Relaxed structures from a DFT study of these cases:
- the reaction Zr(NH2)2* + F* + NH3(g) → Zr(NH2)3* + HF(g) at the added Zr atom (originally bonded to 6 F) on β-ZrF4(100) with one added ZrF4 unit
- the reaction Zr(NH2)3* + F* → ZrF(NH2)3(g) at the added Zr atom (originally bonded to 6 F) on β-ZrF4(100) with one added ZrF4 unit
- the reaction Zr* + 4 F* → ZrF4(g) at the added Zr atom (originally bonded to 6 F) on β-ZrF4(100) with one added ZrF4 unit
- the reaction Zr* + 4 F* + 3 NH3(g) → ZrF(NH2)3(g) + 3 HF(g) at the added Zr atom (originally bonded to 6 F) on β-ZrF4(100) with one added ZrF4 unit
- the etch reaction ZrF4(s) + 3 NH3(g) → ZrF(NH2)3(g) + 3 HF(g) of bulk ZrF4 (C2/c)
- the added Zr atom (originally bonded to 6 F) carrying 2 NH2 (the surface has 2 F fewer) on β-ZrF4(100) with one added ZrF4 unit
- the added Zr atom (originally bonded to 6 F) carrying 3 NH2 (the surface has 3 F fewer) on β-ZrF4(100) with one added ZrF4 unit

They can include metastable forms and reference structures, such as a clean host or a free molecule. Learned potentials proposed many of the starting structures, and made any amorphous part.

A slab (F129H6N3Zr33), relaxed in r2SCAN+rVV10 with the first 54 atoms held:
171
Lattice="12.5928 0 0 3.1541 12.1914 0 0 0 35" pbc="T T F"
F 8.293 0.229 6.013
F 3.203 1.425 6
F 3.574 6.325 6.014
F 11.076 7.521 6
F 10.513 4.226 6.604
F 6.764 6.041 6.618
F 5.794 10.322 6.604
F 14.638 12.137 6.617
F 1.495 4.386 6.896
F 9.369 10.482 6.896
F 5.878 0.895 7.079
F 13.751 6.991 7.079
F 4.005 3.724 7.285
F 11.879 9.819 7.285
Zr 4.113 1.719 7.613
Zr 2.83 5.574 7.57
Zr 11.987 7.815 7.613
Zr 10.704 11.67 7.57
F 10.845 2.102 8.087
F 6.126 8.197 8.088
F 8.74 5.354 8.188
F 4.021 11.45 8.188
F 11.486 5.972 8.32
F 6.767 12.068 8.32
F 4.787 5.819 8.4
F 12.66 11.915 8.4
Zr 11.532 0.152 8.48
Zr 10.416 4.125 8.471
Zr 6.812 6.248 8.48
Zr 5.697 10.221 8.471
F 7.436 0.999 9.049
F 2.662 2.151 9
F 2.717 7.094 9.049
F 10.536 8.247 9.001
F 0.376 1.393 9.327
F 5.309 2.244 9.284
F 8.855 3.015 9.265
F 12.305 3.808 9.312
F 6.688 4.335 9.289
F 8.249 7.488 9.327
F 13.182 8.34 9.285
F 4.135 9.111 9.265
F 7.586 9.904 9.312
F 14.561 10.431 9.289
F 2.225 4.56 9.396
F 10.1 10.656 9.396
F 10.72 0.757 10.428
Zr 7.088 2.545 10.386
Zr 1.327 2.974 10.4
F 10.132 5.055 10.414
F 6.001 6.853 10.428
Zr 2.369 8.641 10.386
Zr 9.201 9.069 10.4
F 5.413 11.15 10.414
F 6.231 0.949 11.435
F 11.018 9.446 11.42
F 1.838 1.199 11.454
F 8.648 1.643 11.49
F 3.087 3.356 11.497
F 5.631 3.504 11.541
F 8.036 4.049 11.462
F 13.39 4.65 11.535
F 14.053 7.066 11.455
F 9.707 7.295 11.455
F 3.919 7.74 11.494
F 3.314 10.151 11.451
F 12.28 2.462 11.561
F 7.553 8.552 11.556
F 13.512 9.562 11.582
F 8.687 10.709 11.58
F 12.228 0.106 12.349
Zr 9.379 5.389 12.345
Zr 4.666 11.481 12.335
Zr 10.603 1.465 12.369
F 10.298 3.49 12.393
F 7.48 6.183 12.359
Zr 5.893 7.561 12.372
F 5.572 9.583 12.4
F 6.675 11.783 12.745
F 5.08 5.691 12.752
F 11.385 5.686 12.799
F 12.996 11.778 12.782
F 4.622 1.798 13.058
Zr 12.145 9.914 13.148
F 10.596 11.343 13.062
Zr 4.309 3.818 13.162
F 2.677 5.157 13.161
Zr 13.395 5.981 13.172
Zr 8.682 12.101 13.167
F 12.449 7.89 13.256
F 10.358 9.018 13.799
F 2.212 7.381 13.909
F 1.527 0.627 13.972
F 9.275 1.798 13.98
F 13.099 3.974 13.983
F 8.623 4.319 14.02
F 9.336 6.72 13.963
F 4.599 7.882 13.994
F 3.867 10.422 14.01
F 6.875 1.245 14.056
F 11.798 1.841 14.08
F 2.721 2.79 14.072
F 6.221 3.633 14.076
F 7.13 7.979 14.076
F 14.066 9.768 14.102
F 8.354 10.279 14.17
F 4.753 0.353 15.071
Zr 1 2.286 15.104
F 4.173 4.606 15.095
F 12.878 6.178 15.128
Zr 8.894 8.413 15.138
Zr 3.068 8.81 15.1
F 11.96 10.655 15.107
Zr 7.821 2.748 15.156
F 10.809 7.65 15.753
F 9.658 3.151 16.124
F 4.853 9.3 16.082
F 12.74 0.646 16.174
F 8.254 0.958 16.235
F 1.893 3.897 16.206
F 3.519 7.054 16.223
F 13.899 8.27 16.175
F 2.543 1.448 16.303
F 6.091 2.276 16.302
F 9.817 9.886 16.345
F 8.37 6.832 16.409
F 7.446 9.148 16.419
F 12.209 3.03 16.463
F 7.518 4.314 16.482
F 15.246 10.274 16.576
Zr 4.494 1.149 17.039
Zr 3.351 5.13 17.027
Zr 12.33 7.227 17.081
Zr 11.231 11.229 17.064
F 6.78 11.453 17.103
F 11.502 5.323 17.165
F 5.383 5.511 17.205
F 13.289 11.829 17.225
F 9.363 12.13 17.327
F 4.038 3.174 17.375
F 14.072 6.027 17.398
F 12.084 9.338 17.444
Zr 10.76 3.41 17.896
Zr 5.934 9.687 17.86
Zr 15.221 11.827 17.897
Zr 7.323 5.814 17.995
F 6.312 7.613 18.022
F 10.435 7.456 18.151
F 4.589 11.468 18.182
F 9.315 4.921 18.294
F 11.848 1.588 18.484
F 9.401 2.324 18.655
F 4.321 9.059 18.711
F 4.329 1.055 18.911
F 3.349 5.203 18.922
F 11.301 11.343 18.937
N 12.603 7.15 19.244
F 6.754 4.575 19.297
F 7.135 9.824 19.337
H 12.668 4.508 19.51
N 11.67 4.349 19.627
H 13.485 6.761 19.563
H 8.196 7.918 19.587
F 14.716 11.096 19.556
N 8.316 6.908 19.656
H 12.535 8.078 19.661
Zr 10.481 6.348 19.969
H 11.544 3.822 20.489
H 7.853 6.633 20.522
F 9.693 5.09 21.206
F 10.767 7.67 21.302

A slab (F129H6N3Zr33), relaxed in r2SCAN+rVV10 with the first 54 atoms held:
171
Lattice="12.5928 0 0 3.1541 12.1914 0 0 0 35" pbc="T T F"
F 8.293 0.229 6.013
F 3.203 1.425 6
F 3.574 6.325 6.014
F 11.076 7.521 6
F 10.513 4.226 6.604
F 6.764 6.041 6.618
F 5.794 10.322 6.604
F 14.638 12.137 6.617
F 1.495 4.386 6.896
F 9.369 10.482 6.896
F 5.878 0.895 7.079
F 13.751 6.991 7.079
F 4.005 3.724 7.285
F 11.879 9.819 7.285
Zr 4.113 1.719 7.613
Zr 2.83 5.574 7.57
Zr 11.987 7.815 7.613
Zr 10.704 11.67 7.57
F 10.845 2.102 8.087
F 6.126 8.197 8.088
F 8.74 5.354 8.188
F 4.021 11.45 8.188
F 11.486 5.972 8.32
F 6.767 12.068 8.32
F 4.787 5.819 8.4
F 12.66 11.915 8.4
Zr 11.532 0.152 8.48
Zr 10.416 4.125 8.471
Zr 6.812 6.248 8.48
Zr 5.697 10.221 8.471
F 7.436 0.999 9.049
F 2.662 2.151 9
F 2.717 7.094 9.049
F 10.536 8.247 9.001
F 0.376 1.393 9.327
F 5.309 2.244 9.284
F 8.855 3.015 9.265
F 12.305 3.808 9.312
F 6.688 4.335 9.289
F 8.249 7.488 9.327
F 13.182 8.34 9.285
F 4.135 9.111 9.265
F 7.586 9.904 9.312
F 14.561 10.431 9.289
F 2.225 4.56 9.396
F 10.1 10.656 9.396
F 10.72 0.757 10.428
Zr 7.088 2.545 10.386
Zr 1.327 2.974 10.4
F 10.132 5.055 10.414
F 6.001 6.853 10.428
Zr 2.369 8.641 10.386
Zr 9.201 9.069 10.4
F 5.413 11.15 10.414
F 6.235 0.945 11.436
F 14.05 7.061 11.448
F 11.014 9.448 11.425
F 1.843 1.197 11.451
F 8.648 1.643 11.49
F 3.078 3.362 11.508
F 5.619 3.505 11.526
F 8.031 4.048 11.465
F 13.395 4.651 11.54
F 9.708 7.294 11.455
F 3.915 7.738 11.492
F 3.311 10.154 11.452
F 12.288 2.458 11.565
F 7.554 8.551 11.555
F 13.509 9.558 11.581
F 8.684 10.708 11.583
Zr 9.381 5.385 12.344
Zr 4.665 11.486 12.336
F 12.225 0.106 12.357
Zr 10.606 1.463 12.37
F 10.303 3.484 12.374
F 7.481 6.181 12.363
Zr 5.89 7.562 12.37
F 5.568 9.585 12.386
F 5.078 5.694 12.749
F 11.389 5.681 12.803
F 6.669 11.774 12.756
F 12.985 11.776 12.776
F 4.612 1.791 13.044
F 10.59 11.329 13.08
Zr 4.315 3.816 13.162
F 2.682 5.163 13.187
Zr 13.403 5.989 13.169
Zr 12.145 9.912 13.151
Zr 8.675 12.096 13.167
F 12.446 7.89 13.251
F 10.361 9.006 13.811
F 2.208 7.41 13.891
F 1.525 0.652 13.973
F 6.873 1.233 14.043
F 9.281 1.785 13.978
F 6.234 3.606 14.028
F 13.105 3.981 13.99
F 8.655 4.297 14.018
F 9.336 6.714 13.961
F 4.601 7.905 13.991
F 3.875 10.441 14.011
F 11.8 1.85 14.087
F 2.741 2.8 14.1
F 7.127 7.986 14.069
F 14.066 9.79 14.095
F 8.357 10.273 14.182
F 4.74 0.352 15.067
Zr 1.001 2.304 15.118
Zr 7.815 2.728 15.143
F 4.227 4.619 15.1
F 12.884 6.191 15.127
Zr 8.885 8.398 15.133
Zr 3.068 8.834 15.104
F 11.956 10.621 15.133
F 10.802 7.624 15.767
F 4.834 9.329 16.106
F 12.747 0.656 16.195
F 8.238 0.908 16.218
F 9.644 3.067 16.168
F 1.911 3.917 16.206
F 3.502 7.073 16.176
F 13.88 8.291 16.163
F 2.536 1.468 16.333
F 6.1 2.238 16.29
F 7.411 4.341 16.336
F 8.315 6.826 16.368
F 7.422 9.139 16.424
F 9.807 9.852 16.367
F 12.204 3.033 16.481
F 15.206 10.306 16.572
Zr 4.487 1.146 17.041
Zr 3.387 5.155 17.015
Zr 12.342 7.21 17.074
Zr 11.213 11.203 17.071
F 6.749 11.46 17.117
F 11.583 5.309 17.175
F 5.396 5.74 17.202
F 4.086 3.203 17.344
F 13.249 11.824 17.303
F 9.346 12.102 17.323
F 14.123 6.056 17.37
F 12.072 9.304 17.484
Zr 10.732 3.442 17.908
Zr 5.973 9.645 17.9
Zr 15.21 11.85 17.91
F 9.239 4.859 17.956
Zr 7.358 5.74 17.979
F 10.425 7.403 18.158
F 4.538 11.359 18.216
F 6.669 7.662 18.317
F 11.85 1.62 18.511
F 4.386 8.852 18.647
F 9.403 2.336 18.701
F 4.356 1.089 18.916
F 3.41 5.221 18.907
F 6.669 4.288 18.991
F 11.197 11.246 18.963
N 12.683 7.122 19.266
H 13.451 6.503 19.509
F 6.956 10.083 19.464
F 11.198 4.487 19.558
H 12.936 8.043 19.625
F 14.704 11.082 19.557
N 8.373 6.295 19.91
Zr 10.606 6.763 20.164
H 7.887 7.076 20.349
H 10.343 9.482 20.258
H 8.19 5.494 20.517
N 10.411 8.64 20.822
H 10.437 8.909 21.798
F 10.863 5.995 21.891

A slab (F129H6N3Zr33), relaxed in r2SCAN+rVV10 with the first 54 atoms held:
171
Lattice="12.5928 0 0 3.1541 12.1914 0 0 0 35" pbc="T T F"
F 8.293 0.229 6.013
F 3.203 1.425 6
F 3.574 6.325 6.014
F 11.076 7.521 6
F 10.513 4.226 6.604
F 6.764 6.041 6.618
F 5.794 10.322 6.604
F 14.638 12.137 6.617
F 1.495 4.386 6.896
F 9.369 10.482 6.896
F 5.878 0.895 7.079
F 13.751 6.991 7.079
F 4.005 3.724 7.285
F 11.879 9.819 7.285
Zr 4.113 1.719 7.613
Zr 2.83 5.574 7.57
Zr 11.987 7.815 7.613
Zr 10.704 11.67 7.57
F 10.845 2.102 8.087
F 6.126 8.197 8.088
F 8.74 5.354 8.188
F 4.021 11.45 8.188
F 11.486 5.972 8.32
F 6.767 12.068 8.32
F 4.787 5.819 8.4
F 12.66 11.915 8.4
Zr 11.532 0.152 8.48
Zr 10.416 4.125 8.471
Zr 6.812 6.248 8.48
Zr 5.697 10.221 8.471
F 7.436 0.999 9.049
F 2.662 2.151 9
F 2.717 7.094 9.049
F 10.536 8.247 9.001
F 0.376 1.393 9.327
F 5.309 2.244 9.284
F 8.855 3.015 9.265
F 12.305 3.808 9.312
F 6.688 4.335 9.289
F 8.249 7.488 9.327
F 13.182 8.34 9.285
F 4.135 9.111 9.265
F 7.586 9.904 9.312
F 14.561 10.431 9.289
F 2.225 4.56 9.396
F 10.1 10.656 9.396
F 10.72 0.757 10.428
Zr 7.088 2.545 10.386
Zr 1.327 2.974 10.4
F 10.132 5.055 10.414
F 6.001 6.853 10.428
Zr 2.369 8.641 10.386
Zr 9.201 9.069 10.4
F 5.413 11.15 10.414
F 6.192 0.973 11.447
F 14.054 7.058 11.436
F 11.02 9.445 11.409
F 1.843 1.195 11.454
F 8.639 1.626 11.485
F 3.101 3.363 11.487
F 8.039 4.029 11.465
F 9.71 7.301 11.458
F 3.921 7.735 11.509
F 3.32 10.137 11.479
F 8.677 10.73 11.55
F 12.29 2.452 11.568
F 5.622 3.497 11.552
F 13.41 4.635 11.556
F 7.551 8.555 11.551
F 13.512 9.573 11.562
Zr 9.383 5.384 12.333
F 7.49 6.17 12.31
Zr 4.671 11.486 12.35
F 12.228 0.094 12.354
Zr 10.606 1.464 12.366
F 10.305 3.484 12.37
Zr 5.891 7.559 12.368
F 5.583 9.591 12.404
F 5.084 5.703 12.808
F 11.391 5.691 12.767
F 6.675 11.805 12.773
F 12.997 11.78 12.768
F 10.595 11.342 13.015
Zr 12.151 9.921 13.127
F 4.617 1.795 13.177
Zr 4.301 3.811 13.17
F 2.682 5.176 13.202
Zr 13.393 5.993 13.177
F 12.45 7.896 13.215
Zr 8.694 12.096 13.168
F 2.225 7.429 13.849
F 10.393 9.016 13.803
F 1.498 0.625 13.983
F 6.898 1.248 14.039
F 9.285 1.797 13.972
F 2.621 2.808 13.976
F 6.252 3.642 14.05
F 13.045 4.018 14.027
F 8.657 4.32 14.011
F 9.358 6.706 13.961
F 4.641 7.945 14.047
F 7.145 7.9 14.027
F 11.791 1.834 14.09
F 14.044 9.768 14.092
F 8.347 10.227 14.058
F 3.915 10.411 14.078
Zr 0.973 2.314 15.12
Zr 7.839 2.757 15.146
F 4.175 4.458 15.129
F 12.864 6.242 15.115
Zr 8.894 8.402 15.085
Zr 3.052 8.803 15.104
F 11.917 10.737 15.069
F 4.893 0.249 15.156
F 10.767 7.679 15.817
F 9.613 3.119 16.147
F 3.511 6.942 16.099
F 0.23 0.678 16.238
F 8.22 0.928 16.222
F 2.651 1.451 16.208
F 1.911 3.825 16.23
F 13.987 8.229 16.195
F 7.283 9.178 16.168
F 6.099 2.308 16.309
F 9.709 9.953 16.274
F 7.484 4.384 16.414
F 8.356 6.935 16.445
F 15.064 10.415 16.41
F 12.162 3.056 16.486
F 4.638 9.177 16.475
Zr 4.524 1.195 17.049
Zr 3.352 5.116 17.045
Zr 11.165 11.194 17.023
F 5.419 5.509 17.137
Zr 12.371 7.235 17.145
F 12.136 9.416 17.206
F 6.776 11.497 17.176
F 11.482 5.391 17.265
F 14.078 5.936 17.355
F 4.048 3.173 17.48
F 13.121 11.835 17.502
F 9.401 12.188 17.476
Zr 6.115 9.699 17.869
Zr 15.155 11.821 17.873
Zr 10.718 3.485 17.979
Zr 7.32 5.812 17.971
F 6.227 7.635 18.018
F 4.471 11.175 18.097
F 9.185 4.895 18.224
F 10.633 7.649 18.284
F 11.788 1.526 18.472
F 9.349 2.316 18.649
F 8.044 9.663 18.565
F 4.354 1.049 18.928
F 3.495 5.358 18.907
F 13.081 7.637 18.874
N 10.831 10.614 19.101
F 8.298 7.062 19.311
F 6.695 4.741 19.384
F 14.761 10.96 19.51
F 11.608 3.997 19.569
H 11.719 10.387 19.553
H 10.413 11.368 19.647
F 5.683 9.602 19.715
Zr 9.598 8.722 19.819
H 11.821 7.558 20.759
N 10.991 8.036 21.098
H 7.599 9.923 21.206
N 8.532 9.544 21.332
H 11.042 8.102 22.105
H 8.732 9.527 22.324

A slab (F129H6N3Zr33), relaxed in r2SCAN+rVV10 with the first 54 atoms held:
171
Lattice="12.5928 0 0 3.1541 12.1914 0 0 0 35" pbc="T T F"
F 8.293 0.229 6.013
F 3.203 1.425 6
F 3.574 6.325 6.014
F 11.076 7.521 6
F 10.513 4.226 6.604
F 6.764 6.041 6.618
F 5.794 10.322 6.604
F 14.638 12.137 6.617
F 1.495 4.386 6.896
F 9.369 10.482 6.896
F 5.878 0.895 7.079
F 13.751 6.991 7.079
F 4.005 3.724 7.285
F 11.879 9.819 7.285
Zr 4.113 1.719 7.613
Zr 2.83 5.574 7.57
Zr 11.987 7.815 7.613
Zr 10.704 11.67 7.57
F 10.845 2.102 8.087
F 6.126 8.197 8.088
F 8.74 5.354 8.188
F 4.021 11.45 8.188
F 11.486 5.972 8.32
F 6.767 12.068 8.32
F 4.787 5.819 8.4
F 12.66 11.915 8.4
Zr 11.532 0.152 8.48
Zr 10.416 4.125 8.471
Zr 6.812 6.248 8.48
Zr 5.697 10.221 8.471
F 7.436 0.999 9.049
F 2.662 2.151 9
F 2.717 7.094 9.049
F 10.536 8.247 9.001
F 0.376 1.393 9.327
F 5.309 2.244 9.284
F 8.855 3.015 9.265
F 12.305 3.808 9.312
F 6.688 4.335 9.289
F 8.249 7.488 9.327
F 13.182 8.34 9.285
F 4.135 9.111 9.265
F 7.586 9.904 9.312
F 14.561 10.431 9.289
F 2.225 4.56 9.396
F 10.1 10.656 9.396
F 10.72 0.757 10.428
Zr 7.088 2.545 10.386
Zr 1.327 2.974 10.4
F 10.132 5.055 10.414
F 6.001 6.853 10.428
Zr 2.369 8.641 10.386
Zr 9.201 9.069 10.4
F 5.413 11.15 10.414
F 6.231 0.95 11.435
F 11.021 9.449 11.413
F 1.837 1.2 11.457
F 8.648 1.642 11.491
F 3.091 3.358 11.491
F 5.632 3.506 11.539
F 8.036 4.048 11.464
F 13.393 4.649 11.534
F 14.053 7.065 11.452
F 9.707 7.296 11.455
F 3.919 7.741 11.495
F 3.315 10.151 11.45
F 12.279 2.462 11.56
F 7.551 8.552 11.554
F 13.515 9.563 11.585
F 8.686 10.707 11.583
F 12.228 0.106 12.348
Zr 9.379 5.389 12.346
Zr 4.664 11.479 12.336
Zr 10.604 1.464 12.368
F 10.297 3.489 12.394
F 7.48 6.182 12.36
Zr 5.892 7.562 12.375
F 5.573 9.586 12.403
F 6.674 11.786 12.743
F 5.081 5.692 12.755
F 11.386 5.685 12.794
F 12.996 11.778 12.785
F 4.627 1.8 13.06
Zr 12.142 9.913 13.147
F 10.596 11.346 13.057
Zr 4.309 3.819 13.156
F 2.678 5.16 13.162
Zr 13.396 5.984 13.17
F 12.444 7.891 13.249
Zr 8.68 12.098 13.168
F 10.346 9.022 13.781
F 2.21 7.39 13.903
F 1.526 0.62 13.976
F 9.275 1.797 13.982
F 2.714 2.785 14.049
F 13.095 3.976 13.98
F 8.627 4.316 14.024
F 9.338 6.717 13.964
F 4.599 7.888 13.996
F 3.86 10.42 14.01
F 6.875 1.24 14.057
F 11.798 1.84 14.08
F 6.231 3.631 14.069
F 7.135 7.983 14.074
F 14.057 9.77 14.111
F 8.354 10.283 14.179
F 4.75 0.356 15.071
Zr 1.006 2.29 15.096
Zr 7.816 2.741 15.148
F 4.176 4.589 15.09
F 12.883 6.183 15.121
Zr 8.901 8.412 15.14
Zr 3.06 8.812 15.107
F 11.951 10.651 15.109
F 10.831 7.666 15.721
F 9.689 3.155 16.108
F 4.847 9.302 16.089
F 12.743 0.656 16.178
F 8.257 0.961 16.235
F 1.906 3.895 16.189
F 3.522 7.052 16.213
F 13.897 8.268 16.186
F 2.551 1.451 16.296
F 6.083 2.281 16.295
F 8.368 6.823 16.4
F 7.449 9.144 16.421
F 9.822 9.878 16.355
F 12.227 3.036 16.461
F 7.544 4.29 16.492
F 15.244 10.281 16.59
Zr 4.496 1.151 17.04
Zr 3.355 5.132 17.023
F 11.465 5.316 17.094
Zr 12.315 7.211 17.088
Zr 11.236 11.223 17.07
F 6.783 11.454 17.111
F 5.402 5.507 17.156
F 13.292 11.835 17.223
F 9.368 12.13 17.317
F 4.034 3.177 17.393
F 14.073 6.017 17.381
F 12.094 9.333 17.469
Zr 10.743 3.418 17.853
Zr 5.936 9.686 17.863
Zr 15.222 11.848 17.899
Zr 7.317 5.81 17.984
F 6.308 7.609 18.02
F 10.438 7.45 18.099
F 4.586 11.473 18.18
F 9.307 4.935 18.313
F 11.827 1.624 18.48
F 9.369 2.332 18.595
F 4.33 9.066 18.727
F 4.349 1.053 18.914
F 3.412 5.272 18.908
F 11.309 11.368 18.94
F 6.738 4.558 19.275
N 12.576 7.038 19.27
F 7.136 9.815 19.341
F 11.462 4.362 19.471
H 13.41 6.534 19.556
H 8.171 7.884 19.632
F 14.724 11.143 19.571
N 8.278 6.87 19.682
H 12.628 7.962 19.7
Zr 10.464 6.385 20.012
H 7.783 6.593 20.529
F 10.555 7.959 21.067
H 10.275 4.22 21.733
N 10.194 5.226 21.658
H 9.891 5.59 22.553
